DFT results

We ran r2SCAN on a Zn atom (bonded to 4 O; 3.67 Å from the defect) at interstitial H (charge -1; as a hydroxyl; nearest metals Ga at 2.4 Å, Ga at 2.6 Å, Zn at 2.7 Å, Ga at 3.0 Å and Ga at 3.2 Å) in Ga-Zn-O in the amorphous phase (Ga:Zn at. ratio 5:1) (remark: such values missed their lab check; a learned potential made the glass; metals trap two of the electrons; includes a lasting rearrangement of the glass) and found that its quadrupole coupling C_Q of ⁶⁷Zn is 12.2 MHz and its field-gradient asymmetry η is 0.87.
We ran HSE06 on r2SCAN geometries on a Zn atom (bonded to 4 O; 3.70 Å from the defect) at an O vacancy holding one H (charge -1; as H on metal; the missing O was bonded to 4 Zn; nearest metals Zn at 1.7 Å, Zn at 2.0 Å, Zn at 2.3 Å, Zn at 2.7 Å and Zn at 3.3 Å) in Ga-Zn-O in the amorphous phase (Ga:Zn at. ratio 1:2) (remark: such values missed their lab check; a learned potential made the glass; it may ionize in a larger cell; metals trap two of the electrons, and in HSE06 such forms are almost never as stable as charge +1; includes a lasting rearrangement of the glass) and found that its quadrupole coupling C_Q of ⁶⁷Zn is 29.5 MHz.
When a Zn atom (bonded to 5 O; to 4 O without the defect; 2.28 Å from the defect) at an O vacancy (charge +2; the missing O was bonded to 1 In and 3 Zn; nearest metals Zn at 2.2 Å, Zn at 2.2 Å, Zn at 2.3 Å, In at 2.4 Å and Zn at 3.0 Å) in In-Ga-Zn oxide (amorphous, 1:3:6 metal atomic ratio) is calculated with r2SCAN (remark: such values missed their lab check; a learned potential made the glass; includes a lasting rearrangement of the glass), the quadrupole coupling C_Q of ⁶⁷Zn is 13.5 MHz and the field-gradient asymmetry η is 0.45.
When a Zn atom (bonded to 4 O at 1.98 to 2.04 Å) (the lower in coupling of 2 such) in In-Zn-O in the amorphous phase (In:Zn at. ratio 1:2) (defect-free, quenched sample 7) is calculated with HSE06 on r2SCAN geometries (remark: such values missed their lab check; a learned potential made the glass), the quadrupole coupling C_Q of ⁶⁷Zn is -14.8 MHz.
We ran r2SCAN on a Zn atom (bonded to 3 O and 1 H; to 4 O without the defect; 1.92 Å from the defect) at an O vacancy holding two H (charge 0; as two H on metals; the missing O was bonded to 4 Zn; nearest metals Zn at 1.9 Å, Zn at 1.9 Å, Zn at 1.9 Å, Zn at 2.2 Å and Ga at 3.5 Å) in amorphous In-Ga-Zn oxide (In:Ga:Zn = 5:1:6) (remark: such values missed their lab check; a learned potential made the glass) and found that its quadrupole coupling C_Q of ⁶⁷Zn is 27.8 MHz and its field-gradient asymmetry η is 0.45.
When a Zn atom (neighbours O at 1.88, 1.94, 1.97 and 2.07 Å; nearest metal Zn at 2.65 Å; 2.69 Å from the defect) at interstitial H (charge +1; as a hydroxyl; nearest metals Zn at 2.5 Å, In at 2.7 Å, Zn at 2.7 Å, In at 2.8 Å and Ga at 3.1 Å) in In-Ga-Zn oxide (amorphous, 2:3:1 metal atomic ratio) is calculated with LAK on r2SCAN geometries (remark: such values missed their lab check; a learned potential made the glass; includes a lasting rearrangement of the glass), the quadrupole coupling C_Q of ⁶⁷Zn is 17.6 MHz and the field-gradient asymmetry η is 0.19.
We ran LAK on r2SCAN geometries on a Zn atom (bonded to 4 O; 3.89 Å from the defect) at an O vacancy with one H 2.1 Å away (charge -1; as H on metal; the missing O was bonded to 1 In, 1 Ga and 1 Zn; the metals nearest to the vacant site are Zn at 1.5 Å, Ga at 1.6 Å, In at 2.4 Å, Ga at 3.1 Å and Zn at 3.3 Å) in amorphous In-Ga-Zn oxide (In:Ga:Zn = 1:3:2) (remark: such values missed their lab check; a learned potential made the glass; the structure isn't a minimum in HSE06; metals trap two of the electrons, and in HSE06 such forms are almost never as stable as charge +1) and found that its quadrupole coupling C_Q of ⁶⁷Zn is 20.5 MHz.
When a Zn atom (bonded to 4 O at 1.96 to 2.04 Å) (the lower in coupling of 2 such) in Ga-Zn-O in the amorphous phase (Ga:Zn at. ratio 1:5) (defect-free, quenched sample 5) is calculated with HSE06 on r2SCAN geometries (remark: such values missed their lab check; a learned potential made the glass), the quadrupole coupling C_Q of ⁶⁷Zn is 25.8 MHz.
When a Zn atom (bonded to 5 O; to 4 O without the defect; 3.92 Å from the defect) at an O vacancy with one H 2.4 Å away (charge -1; as H on metal; the missing O was bonded to 1 In and 3 Zn; the metals nearest to the vacant site are In at 1.7 Å, Zn at 1.8 Å, Zn at 2.0 Å, Zn at 2.3 Å and In at 3.3 Å) in In-Zn-O in the amorphous phase (In:Zn at. ratio 1:3) is calculated with r2SCAN (remark: such values missed their lab check; a learned potential made the glass; it may ionize in a larger cell; metals trap two of the electrons, and in HSE06 such forms are almost never as stable as charge +1), the quadrupole coupling C_Q of ⁶⁷Zn is -21.1 MHz and the field-gradient asymmetry η is 0.69.
We ran HSE06 on r2SCAN geometries on a Zn atom (bonded to 4 O; 3.78 Å from the defect) at an O vacancy with one H 4.0 Å away (charge -1; as H on metal; the missing O was bonded to 2 Ga and 2 Zn; the metals nearest to the vacant site are Ga at 1.3 Å, Zn at 1.8 Å, Zn at 2.1 Å, Zn at 3.2 Å and Zn at 3.4 Å) in amorphous Ga-Zn oxide (Ga:Zn = 1:1) (remark: such values missed their lab check; a learned potential made the glass; metals trap two of the electrons) and found that its quadrupole coupling C_Q of ⁶⁷Zn is 17.3 MHz.
We ran HSE06 on r2SCAN geometries on a Zn atom (bonded to 4 O at 1.96 to 2.12 Å) in In-Ga-Zn oxide (amorphous, 1:2:1 metal atomic ratio) (defect-free, quenched sample 8) (remark: such values missed their lab check; a learned potential made the glass) and found that its quadrupole coupling C_Q of ⁶⁷Zn is -21.7 MHz.
We ran r2SCAN on a Zn atom (bonded to 4 O; 2.93 Å from the defect) at an O vacancy with one H 4.6 Å away (charge +1; as H on metal; the missing O was bonded to 1 In and 3 Zn; the metals nearest to the vacant site are Zn at 1.9 Å, Zn at 2.3 Å, In at 2.6 Å, Zn at 2.9 Å and Ga at 3.2 Å) in InGaZnO₄ quenched into the amorphous state at 270 K ps⁻¹ (remark: such values missed their lab check; a learned potential made the glass; includes a lasting rearrangement of the glass; the sign means little, as η is near 1) and found that its quadrupole coupling C_Q of ⁶⁷Zn is 24.0 MHz and its field-gradient asymmetry η is 0.91.
We ran r2SCAN on a Zn atom (bonded to 4 O; to 5 O without the defect; 2.66 Å from the defect) at an O vacancy with one H 4.0 Å away (charge -1; as H on metal; the missing O was bonded to 2 In and 2 Zn; the metals nearest to the vacant site are In at 1.3 Å, In at 1.7 Å, In at 2.8 Å, Zn at 3.8 Å and Ga at 3.8 Å) in amorphous In-Ga-Zn oxide (In:Ga:Zn = 3:1:2) (remark: such values missed their lab check; a learned potential made the glass; metals trap two of the electrons, and in HSE06 such forms are almost never as stable as charge +1) and found that its quadrupole coupling C_Q of ⁶⁷Zn is -14.5 MHz and its field-gradient asymmetry η is 0.26.
When a Zn atom (bonded to 4 O; 3.87 Å from the defect) at an O vacancy holding two H (charge 0; as two H on metals; the missing O was bonded to 1 Ga and 2 Zn; nearest metals Ga at 1.9 Å, Zn at 1.9 Å, Zn at 2.1 Å, Zn at 3.1 Å and Ga at 3.3 Å) in In-Ga-Zn oxide (amorphous, 1:1:2 metal atomic ratio) is calculated with r2SCAN (remark: such values missed their lab check; a learned potential made the glass), the quadrupole coupling C_Q of ⁶⁷Zn is -30.2 MHz and the field-gradient asymmetry η is 0.46.
When a Zn atom (bonded to 4 O; 3.10 Å from the defect) at interstitial H (charge -1; as H on metal; nearest metals In at 1.8 Å, In at 2.1 Å, In at 2.4 Å, Zn at 3.0 Å and Zn at 3.1 Å) in amorphous In-Zn oxide (In:Zn = 2:1) is calculated with HSE06 on r2SCAN geometries (remark: such values missed their lab check; a learned potential made the glass; usually not the lowest form at this charge), the quadrupole coupling C_Q of ⁶⁷Zn is 16.8 MHz.
When a Zn atom (bonded to 4 O; 3.91 Å from the defect) at an O vacancy (charge +2; the missing O was bonded to 1 In and 2 Zn; nearest metals Zn at 1.9 Å, Zn at 2.2 Å, Zn at 2.6 Å, In at 3.0 Å and In at 3.4 Å) in amorphous In-Ga-Zn oxide (In:Ga:Zn = 1:1:4) is calculated with HSE06 on r2SCAN geometries (remark: such values missed their lab check; a learned potential made the glass; the sign means little, as η is near 1), the quadrupole coupling C_Q of ⁶⁷Zn is -20.3 MHz.